DFT results

formula  symmetry  case  functional  remark  result
unsupported (0001) nanosheet of 10 cation layers taken from the wurtzite polymorph of AlN (P6_3mc)  -  adsorption of OH⁻ at the positive polar face and H⁺ at the opposite face, each at an areal density of 3 per 33 Å², 2×2 cell  r2SCAN+rVV10  not checked against measurements; sensitive to the arrangement of H; the k-mesh can miss a band edge  bulk-based EA of the positively polarized surface 1.52 eV; χ (bulk CBM, P⁻ surface) -1.22 eV
Zr5Ir3  P63/mcm, no. 193  relaxed using the r2SCAN functional  LAK  -  average Fermi velocity 2.86 ×10⁵ m/s
aqueous [HfCl(OH)(H2O)6]²⁺  -  dodecahedral, singlet  ωB97M-V/SMD//B3LYP-D4 with 12 explicit outer waters  -  total IAO charge of the explicit outer hydration shell 0.68 e
zincblende aluminium antimonide  -  Al-site Ta  DD-RSH-CAM  a further charge may be stable  most positive stable charge state 1 e